{"formula": "quartz (silicon dioxide)", "sg": "P3221", "case": "hydrogen-carbon pair (H_{i}–C_{O}), charge -1, C1 symmetry, atom: the defect's C, with 1 H and 2 Si as neighbours", "xc": "r2SCAN", "on-site force constant (stiffest axis, with all other atoms held) [eV/Å²]": 52.3, "on-site force constant (middle axis, with all other atoms held) [eV/Å²]": 46.9, "on-site force constant (softest axis, with all other atoms held) [eV/Å²]": 6.17}
{"formula": "a free-standing (100) film of 6 cation layers cut from polar orthorhombic (Pca21) HfO2", "case": "polar axis c, in-plane lattice relaxed, with areas as cut, bare", "xc": "one-shot HSE06 on r²SCAN+rVV10 orbitals and geometries", "remark": "not checked against measurements; the film left that phase as it relaxed, and what it became depends on the search", "excess energy per surface area (mean of both faces, relative to the crystal) [J/m²]": 1.099, "energy relative to the bulk monoclinic (P21/c) phase [meV per cation]": 360.8}
{"formula": "amorphous Ga2O3", "case": "O atom (bonded to 2 Ga; to 3 Ga without the defect; 3.74 Å from the defect) at interstitial H (charge -1; as a hydroxyl; nearest metals Ga at 2.4 Å, Ga at 2.4 Å, Ga at 2.8 Å, Ga at 3.0 Å and Ga at 3.3 Å)", "xc": "LAK on r²SCAN geometries", "remark": "such values missed their lab check; a learned potential made the glass; metals trap two of the electrons, and in HSE06 such forms are almost never as stable as charge +1; includes a lasting rearrangement of the glass", "quadrupole coupling C_Q of ¹⁷O [MHz]": 4.67}
{"formula": "gaseous IrOBr3⁺", "case": "doublet, cation of: tribromooxoiridium", "xc": "ωB97X-D3(BJ)", "zero-point energy [eV]": 0.152, "lowest harmonic wavenumber [cm-1]": 16, "highest harmonic wavenumber [cm-1]": 1023}
{"formula": "amorphous InGaZnO4 cooled from the melt at 3 K/ps", "case": "O atom (neighbours Ga at 1.83 Å (which has 4 O), Ga at 1.87 Å (5 O), In at 2.22 Å (5 O); 3.32 Å from the defect) at an O vacancy (charge 0; the missing O was bonded to 2 In and 1 Zn; nearest metals In at 1.8 Å, In at 1.9 Å, Zn at 2.0 Å, Ga at 3.0 Å and Zn at 3.4 Å)", "xc": "LAK with a full core hole on r²SCAN geometries", "remark": "such values missed their lab check; a learned potential made the glass", "shift of the onset of the O K-edge absorption (relative to the same atom without the defect) [eV]": -0.65, "shift of the centroid of the O K-edge absorption (relative to the same atom without the defect) [eV]": 0.21}
{"formula": "gas-phase dissociative ionization e⁻ + Si(vinyl)Cl3 → Si(vinyl)Cl2⁺ + Cl + 2 e⁻", "xc": "ωB97M-V//ωB97X-D3(BJ)", "remark": "not checked against measurements", "thermochemical threshold energy at 0 K [eV]": 11.80}
{"formula": "interstitial B at the (113) twin boundary in C54 TiSi2", "case": "one solute atom per 0.72 nm², with a the shortest axis and c the longest", "xc": "RPBE", "remark": "not checked against measurements", "segregation energy from an interstitial site in bulk TiSi2 (negative if bound) (most stable site) [eV]": -0.72}
{"formula": "wurtzite aluminum nitride", "sg": "P63mc", "case": "oxygen-carbon pair (O_{N}–C_{N}), in the q = 0 charge state", "xc": "r2SCAN", "remark": "such values missed their lab check, which had only other elements", "initial-state Al 2p binding-energy shift from the perfect crystal (one atom 1.2 Å from the defect's centre) [eV]": -0.01, "initial-state Al 2p binding-energy shift from the perfect crystal (one atom 2.1 Å from the defect's centre) [eV]": -0.69, "initial-state Al 2p binding-energy shift from the perfect crystal (mean over 2 atoms 2.5 Å from the defect's centre) [eV]": 0.69, "initial-state Al 2p binding-energy shift from the perfect crystal (mean over 2 atoms 3.0 Å from the defect's centre) [eV]": -0.70, "initial-state Al 2p binding-energy shift from the perfect crystal (one atom 3.3 Å from the defect's centre) [eV]": 0.64, "initial-state Al 2p binding-energy shift from the perfect crystal (one atom 4.4 Å from the defect's centre) [eV]": -0.05}
{"formula": "NH2 overlayer on Ir(111)", "case": "supercell area of 1.03 nm²", "xc": "RPBE//rev-vdW-DF2", "mean formation energy per adsorbate (15.5 per nm², against NH3(g) and H2(g)) [eV]": 0.92}
{"formula": "isolated Zn⁰–Hf⁰ atom pair", "case": "lab energies for Zn on stationary Hf, classical scattering off the repulsive wall of the lowest electronic state found", "xc": "scalar-relativistic r²SCAN", "remark": "not checked against measurements", "nuclear stopping cross section (at 137 eV) [eV Å²]": 231, "nuclear stopping cross section (at 410 eV) [eV Å²]": 444, "nuclear stopping cross section (at 1366 eV) [eV Å²]": 852, "nuclear stopping cross section (at 4099 eV) [eV Å²]": 1440}
{"formula": "regular Si-Si bond near the SiO2/Si(001) interface (model 3)", "case": "1.6 Å into the Si from interface 1, total charge 0, reaction: Si-Si + H2 → Si-H + H-Si", "xc": "r2SCAN", "remark": "one path at one site in one model; the reactants have a lower arrangement; only H's modes are counted; not checked against measurements", "zero-point correction to the forward barrier (with hydrogen) [eV]": -0.072, "zero-point correction to the forward barrier (with deuterium) [eV]": -0.051, "zero-point correction to the reverse barrier (with hydrogen) [eV]": -0.123, "zero-point correction to the reverse barrier (with deuterium) [eV]": -0.087, "zero-point correction to the reaction energy (with hydrogen) [eV]": 0.051, "zero-point correction to the reaction energy (with deuterium) [eV]": 0.036}
{"formula": "p(2×2) asymmetric-dimer reconstruction of clean Si(100)", "case": "O atom (bonded to C and Si; one of 3 alike) of intact adsorbed Si(OEt)4, θ = 0.85 nm⁻²", "xc": "r²SCAN ΔSCF on r²SCAN+rVV10 geometries", "remark": "not checked against measurements; at best metastable, as a reacted form is lower", "core-level O 1s binding-energy shift (relative to O bonded to C and Si in gaseous Si(OEt)4) [eV]": 0.54, "initial-state part of the O 1s shift (relative to O bonded to C and Si in gaseous Si(OEt)4) [eV]": 1.79, "final-state (screening) part of the O 1s shift (relative to O bonded to C and Si in gaseous Si(OEt)4) [eV]": -1.25}
{"formula": "gaseous Nb(OMe)2", "case": "name: dimethoxoniobium", "xc": "B2GP-PLYP-D3(BJ)//ωB97X-D3(BJ)", "remark": "not checked against measurements", "vertical ionization energy [eV]": 6.73, "adiabatic ionization energy [eV]": 6.66}
{"formula": "gaseous GeF4(PH3)", "case": "name: tetrafluoro(phosphine)germanium", "xc": "ωB97M-V//ωB97X-D3(BJ)", "remark": "not checked against measurements", "vertical ionization energy [eV]": 11.60, "adiabatic ionization energy (the cation is in loosely held pieces) [eV]": 9.64, "adiabatic electron affinity (the anion is in loosely held pieces) [eV]": 1.60, "anion vertical detachment energy (the anion is in loosely held pieces) [eV]": 3.90}
{"formula": "MoO adsorbed on Si-terminated Mo5Si3(110)", "xc": "rev-vdW-DF2", "remark": "this method missed its lab check", "formation energy (against Mo(s), H2O(g) and H2(g)) [eV]": 0.23}
{"formula": "elementary step CH2CHCCH2* + * → CH2CCHCH* + H* on Rh(111)", "xc": "harmonic transition-state theory on RPBE//rev-vdW-DF2", "log10 of the forward rate constant in s⁻¹ (200 °C)": 8.0, "log10 of the forward rate constant in s⁻¹ (300 °C)": 8.9, "log10 of the forward rate constant in s⁻¹ (400 °C)": 9.5, "log10 of the backward rate constant in s⁻¹ (300 °C, per site at unit coverages)": 8.2}
{"formula": "gas-phase reaction e + SiHFBrI → SiHFI + Br⁺ + 2e", "xc": "PBE0-D3(BJ)//ωB97X-D3(BJ)", "remark": "not checked against measurements", "thermochemical threshold energy at 0 K [eV]": 15.67}
{"formula": "the aqueous cleavage of the Si-O bond of SiF3-OSiH3 (a cluster model of SiO2) by OH⁻ with N(CH3)4⁺", "case": "3 further explicit waters, etchant at 1 mol/L, its parts already together, associative path", "xc": "ωB97M-V/SMD//B3LYP-D4", "remark": "this method missed its lab check", "electronic energy of the reactant complex relative to the separated reactants [kJ/mol]": -21.2, "electronic energy of the first intermediate relative to the separated reactants (adduct) [kJ/mol]": -162.0, "electronic energy of the second transition state relative to the separated reactants (Si-O forms) [kJ/mol]": -126.4, "electronic energy of the second intermediate relative to the separated reactants (adduct) [kJ/mol]": -143.3, "electronic energy of the third transition state relative to the separated reactants (2 H transfers) [kJ/mol]": -93.9, "electronic energy of the third intermediate relative to the separated reactants (adduct) [kJ/mol]": -119.2}
{"formula": "Ia-3 phase of In2O3 with hydrogen incorporated at 2.08% of its oxygen sites (9.5×10²⁰ dopants per cm³)", "case": "neutral dopants in a periodic supercell, undoped r2SCAN lattice parameters, without SOC", "xc": "HSE06 on r²SCAN geometries", "remark": "this method missed its lab check", "rise of the absorption edge (undoped host with as many electrons in rigid bands) [eV]": 1.213, "optical effective mass (undoped host with as many electrons in rigid bands) [m_e]": 0.375, "unscreened plasma energy (undoped host with as many electrons in rigid bands) [eV]": 1.87}
{"formula": "gaseous SnCl3(OEt)", "case": "name: trichloro(ethoxo)tin", "xc": "ωB97X-D3(BJ)", "shortest Sn-Cl distance (center to ligand) [Å]": 2.275, "longest Sn-Cl distance (center to ligand) [Å]": 2.285, "Sn-O distance [Å]": 1.924, "smallest Cl-Sn-Cl angle [degrees]": 108, "largest Cl-Sn-Cl angle [degrees]": 110, "smallest Cl-Sn-O angle [degrees]": 107}
{"formula": "planar-constrained hexagonal h-Al0.67Sc0.33N with 16.7% of the cations replaced by B", "case": "Al24Sc16B8N48 SQS supercell, one configuration, coherent with wurtzite (0001) at 0% biaxial strain", "xc": "PBEsol", "remark": "the same calculation in HSE06 missed its lab check", "calculated band gap (counting any defect levels) [eV]": 1.35}
{"formula": "NO on CsCl-type RuSi(110) with mixed Ru/Si termination", "case": "supercell area of 0.97 nm²", "xc": "rev-vdW-DF2", "remark": "not checked against measurements; at best metastable in rev-vdW-DF2; lies above a mixture of thinner and denser layers in rev-vdW-DF2", "mean adsorption energy per adsorbate (negative if bound) (13.4 per nm²) [eV]": -0.96, "mean adsorption energy per adsorbate (negative if bound) (14.4 per nm²) [eV]": -0.95}
{"formula": "amorphous In-Ga-Zn-O (In:Ga:Zn = 2:1:1)", "case": "In atom (neighbours O at 2.09, 2.10, 2.16, 2.18 and 2.25 Å; nearest metal In at 3.09 Å; 2.19 Å from the defect) at an O vacancy (charge +2; the missing O was bonded to 2 In and 1 Ga; nearest metals In at 2.2 Å, Ga at 2.9 Å, Zn at 3.2 Å, In at 3.4 Å and Ga at 3.8 Å)", "xc": "LAK ΔSCF on r²SCAN geometries", "remark": "not checked against measurements; a learned potential made the glass; without the cell's charged background, about 0.2 eV higher per unit of positive charge", "core-level In 3d binding-energy shift (relative to its element's mean in the defect-free film) [eV]": 0.47}
{"formula": "splitting of cyclo[CCHCHCHCH] into cyclo[CCCHCHCH] and atomic hydrogen on silicon-terminated PtSi(011) (all species adsorbed, axes b < a < c)", "xc": "RPBE//rev-vdW-DF2", "remark": "not checked against measurements", "reaction energy (each species adsorbed separately) [eV]": -0.06}